Computed values

formula  symmetry  case  method  remark  result
interstitial C near the interface of SiO2 on 4H-SiC(11-20)  -  0.7 Å into the amorphous SiO2 from interface 2, bonded to 1 C + 1 O at charge +2, bonded to 1 O + 2 Si at charge -2, Fermi level at the VBM of 4H-SiC, against graphite  r²SCAN  one site in one model; a lower electronic state wasn't relaxed; includes a wider rearrangement of the stack; the defect moves or rebonds away from this site; its depth differs with its charge; not checked against measurements  formation energy (charge -2) 8.13 eV
O3 adsorbed on bare tetragonal SrTiO3(001) with SrO termination  -  coverage 0.83 per nm², reacted: split into O (on O and Sr) and O2 (on Sr), 1 O-O bond opened  RPBE-D3//r2SCAN+rVV10  the real surface's reconstruction is left out; other products may be lower  reactive adsorption energy from the gas (negative if exothermic) -1.63 eV
bare Rh(111)  -  ordered monolayer of the phosphonic acid C6H2F5O3P (R-PO(OH)2 → RPO3H* + ½ H2, R = pentafluorophenyl), 2.68 molecules per nm², 1 per cell  rev-vdW-DF2  not checked against measurements  reaction energy per molecule (from the uncoated surface and the gas, negative if favourable) -1.73 eV; reaction energy per area (from the uncoated surface and the gas, negative if favourable) -4.6 eV/nm²; work function of the uncoated surface 5.45 eV
MgZnO2 in space group Pmc2₁ doped to 2.6×10²¹ cm⁻³ with Cl on the O sublattice (6.25% of sites)  -  ordered alloy, periodic array of neutral dopants, site beside 2 Mg and 2 Zn, at the undoped r2SCAN lattice, a competing form, moved to the site beside 2 Mg and 2 Zn, site symmetry m  r²SCAN  not checked against measurements  energy relative to the preferred form with site symmetry m 0.21 eV; mean nearest-neighbor distance of Cl 2.379 Å; shortest nearest-neighbor distance of Cl 2.351 Å; longest nearest-neighbor distance of Cl 2.435 Å; displacement of Cl from the lattice site 0.08 Å
TiSi2  Cmcm  Sb migration by the vacancy mechanism, on Si's site, paired with a vacancy of Si, axes a < c < b, rich limits set by the pure elements or spontaneous vacancies, ignoring other compounds  RPBE on r2SCAN geometries  the same calculation in r2SCAN missed its lab check; diffusion in real samples may be far faster  activation energy of diffusion with equilibrium vacancies (Ti-rich) 0.39 eV; activation energy of diffusion with equilibrium vacancies (Si-rich) 1.07 eV
an α-In2Se3-type monolayer of In2SeTe2 (Te-In-Se-In-Te from the bottom)  -  relaxed from a polar start, fourfold metal below and sixfold above  r²SCAN  not checked against measurements  valence band maximum relative to the vacuum above -5.925 eV; conduction band minimum relative to the vacuum above -4.659 eV
oxidation of the Si–Ge bond in the SiGe cluster model Si(OH)F2-GeH3 by H2O2 in aqueous solution  -  multistep oxidation in 1 M etchant with 3 extra explicit solvent waters  ωB97M-V/C-PCM//B3LYP-D4  this method missed its lab check  Gibbs energy of the reactant complex relative to the separated reactants (25 °C) 31.0 kJ/mol; Gibbs energy of the intermediate relative to the separated reactants (adduct, 25 °C) 52.1 kJ/mol; Gibbs energy of the second transition state relative to the separated reactants (Ge-O forms, Si-Ge breaks, O-O breaks and H transfer, 25 °C) 75.2 kJ/mol; Gibbs energy of the product complex relative to the separated reactants (25 °C) -453.5 kJ/mol
non-crystalline In–Ga–Zn oxide with [In]:[Ga]:[Zn] = 1:2:1  -  Ga atom (bonded to 4 O; 2.37 Å from the defect) at interstitial H (charge -1; as a hydroxyl; nearest metals Ga at 2.4 Å, Zn at 2.6 Å, In at 3.0 Å, Ga at 3.1 Å and Ga at 3.5 Å)  r²SCAN  such values missed their lab check; a learned potential made the glass; it may ionize in a larger cell; metals trap two of the electrons, and in HSE06 such forms are almost never as stable as charge +1  quadrupole coupling C_Q of ⁷¹Ga -13.4 MHz; field-gradient asymmetry η 0.36
a single W adatom on Pt(111) under 1.5% of biaxial tension  -  -  transition-state theory on r2SCAN+rVV10 with PBEsol's prefactor  not checked against measurements; the slab's magnetism may be an artefact  rate per path of hopping in the easiest direction (25 °C) 1900 s⁻¹; rate per path of hopping in the easiest direction (100 °C) 140000 s⁻¹; rate per path of hopping in the easiest direction (250 °C) 2e+07 s⁻¹; rate per path of hopping in the easiest direction (400 °C) 3e+08 s⁻¹
gaseous Pd(MeCp)(allyl)  -  name: (allyl)(methylcyclopentadienyl)palladium  binary-encounter-Bethe (BEB) theory on G0W0 levels//ωB97X-D3(BJ)  not checked against measurements  electron-impact ionization rate coefficient (Maxwellian electrons, kT = 2 eV) 1.8e-15 m³/s; electron-impact ionization rate coefficient (Maxwellian electrons, kT = 3 eV) 1e-14 m³/s; electron-impact ionization rate coefficient (Maxwellian electrons, kT = 5 eV) 5.3e-14 m³/s; electron-impact ionization rate coefficient (Maxwellian electrons, kT = 10 eV) 2.4e-13 m³/s
MgZn3Se4  P-43m  interstitial P, an ordered alloy  DD-RSH-CAM  a lower state may be missing; the guest may have taken a host atom's site; this method missed its lab check  highest stable charge 3 e
diamond cubic Si  Fd-3m, no. 227  Au–Sn complex (Au(Si)–Sn(Si)), charge +1, spin 1, about C3v symmetry, nucleus: Au with 3 Si at 2.42 Å and 1 Sn at 2.70 Å, part of the defect and with the most spin  PBEsol on HSE06 geometries  transition-metal guests' couplings missed their lab check; the ground state is unsure; the orbital term is left out, and may be large  isotropic ¹⁹⁷Au hyperfine coupling a -12.6 MHz; axial ¹⁹⁷Au hyperfine coupling b (A∥ = a + 2b) -8.02 MHz
non-crystalline Ga-Zn oxide of metal composition Ga:Zn = 2:1  -  O atom (bonded to 1 Ga and 2 Zn at 1.83 to 1.95 Å), non-defective cell, melt-quench realization 6  LAK on r2SCAN geometries  such values missed their lab check; a learned potential made the glass  quadrupole coupling C_Q of ¹⁷O 3.69 MHz
dissociation of adsorbed CH3OH into adsorbed CH3 and OH on the (110) surface of tetragonal MoSi2, Mo/Si-terminated  -  -  rev-vdW-DF2  this method missed its lab check  activation barrier from the adsorbed reactant 1.57 eV; energy of the transition state relative to the gas-phase reactant 0.70 eV
ferroelectric Pca2_1 Hf0.5Zr0.5O2(001) film sandwiched between N-terminated TiN(111) electrodes under short-circuit conditions  -  8 cation planes thick, ordered alloy, rock-salt TiN strained to fit the film, abrupt single-domain model, polarization counted from cubic fluorite, with 1 O removed for each outermost cation at its top interface, polarized away from the top interface, planes counted from the interface that the polarization points away from  r2SCAN+rVV10  not checked against measurements  out-of-plane polar cation-anion offset in cation plane 2 0.36 Å; out-of-plane polar cation-anion offset in cation plane 3 0.37 Å; out-of-plane polar cation-anion offset in cation plane 4 0.38 Å; out-of-plane polar cation-anion offset in cation plane 5 0.38 Å; out-of-plane polar cation-anion offset in cation plane 6 0.40 Å; out-of-plane polar cation-anion offset in cation plane 7 0.41 Å
the reaction Ru(tmm)(CO)3* → Ru(tmm)(CO)2* + CO* on Al-terminated RuAl(100) precovered with 3.1 CH3CH(CH2)CH3 per nm²  -  1.61 nm² cell, tmm: trimethylenemethane  optB88-vdW//rev-vdW-DF2  the same calculation in rev-vdW-DF2 missed its lab check on clean surfaces' barriers  activation barrier from the adsorbed reactant 0.60 eV; energy of the transition state less that on the clean surface, both relative to the gas 0.48 eV
gaseous LaCl2(OEt)⁻  -  doublet, anion of: dichloro(ethoxo)lanthanum  ωB97X-D3(BJ)  -  Hirshfeld charge on the La atom 0.26 e; Hirshfeld charge on each Cl atom -0.43 e; Hirshfeld charge on the ethoxo ligand -0.40 e; Hirshfeld spin population on the La atom 0.95; Hirshfeld spin population on each Cl atom 0.01; Hirshfeld spin population on the ethoxo ligand 0.02
TaIr  Pmma, no. 51  (011) single crystal, transport along [01-1], fully diffuse surface scattering (p = 0)  PBEsol + a Boltzmann size-effect model  not checked against measurements; its bulk resistivity comes from a calculation that missed its lab check; the lattice has imaginary phonons at 295 K in one or more functionals  thin-film resistivity at 295 K (5 nm thick) 37.0 μΩ cm; thin-film resistivity at 295 K (10 nm thick) 31.1 μΩ cm; thin-film resistivity at 295 K (20 nm thick) 28.2 μΩ cm
non-crystalline In-Ga oxide of metal composition In:Ga = 1:5  -  Ga atom (bonded to 4 O at 1.86 to 1.87 Å), non-defective cell, melt-quench realization 8  r2SCAN with semicore states  such values missed their lab check; a learned potential made the glass  quadrupole coupling C_Q of ⁷¹Ga -17.2 MHz
β-Si3N4(0001) surface with 6.0 NH2 and 6.0 NH groups per nm²  -  N atom (in BClH3N2; bonded to 2 H and N; donating an H bond to N) of the adsorbed product of the step N-BCl2* + N2H4 → N-BCl(NHNH2)* + HCl (earlier: BCl3 binds at N-H and loses Cl as HCl), θ = 0.67 nm⁻²  r2SCAN+rVV10  the product may have lower forms  bond length N-H 1.02 Å; bond length N-N 1.42 Å; hydrogen-bond length from H to its acceptor (donated to N) 2.31 Å; height above the adsorbate-free surface's top heavy atom 2.0 Å
Ta-site Zr in amorphous Ta50Si20N30  -  site average  PBEsol on r2SCAN geometries  not checked against measurements; a learned potential made the glass  substitution energy (against bulk Zr and bulk Ta) -0.82 eV
zinc-blende InP  -  N–H complex (N(P)–H(i)), charge +1, C3v symmetry, atom: the defect's H, with 1 N as neighbours  r²SCAN  -  single-atom (Einstein) wavenumber (stiffest axis, with all other atoms held) 3225 cm-1; single-atom (Einstein) wavenumber (middle axis, with all other atoms held) 778 cm-1; single-atom (Einstein) wavenumber (softest axis, with all other atoms held) 776 cm-1
hydroxylated monoclinic HfO2(-111), with 2.3 terminal OH, 2.3 bridging OH and 2.3 H2O per nm²  -  reaction O-H* + BCl3 → O-BCl2* + HCl (first ligand exchange), 1.31 nm² cell  transition-state theory on rev-vdW-DF2//r2SCAN+rVV10  r2SCAN+rVV10 missed its lab check on barriers; a lower path may exist; other bonds change too  log10 of the rate constant of crossing the barrier in s⁻¹ (from the adsorbed state, 100 °C) -1.2; log10 of the rate constant of crossing the barrier in s⁻¹ (from the adsorbed state, 200 °C) 1.9; log10 of the rate constant of crossing the barrier in s⁻¹ (from the adsorbed state, 300 °C) 4.0; log10 of the rate constant of crossing the barrier in s⁻¹ (from the adsorbed state, 400 °C) 5.4
clean GaAs(111)B(2×2) slab  -  neutral N atom on As's site, periodic surface cell, 1.66 nm²  HSE06-D3(BJ)//r2SCAN+rVV10  r2SCAN+rVV10 missed its lab check  segregation energy from the fifth atomic layer to an adatom's place (negative if favourable) 0.37 eV; segregation energy from the fifth atomic layer to the top atomic layer (a site that bears an adatom) (negative if favourable) 0.04 eV; segregation energy from the fifth atomic layer to the top atomic layer (a threefold site) (negative if favourable) -0.27 eV; segregation energy from the fifth atomic layer to the third atomic layer (negative if favourable) -0.49 eV